{"compound": "Tl2SnMg2Te4", "space_group": "C2/m", "method": "hybrid DFT (HSE06)", "volume per atom [Å3/atom]": 34.0}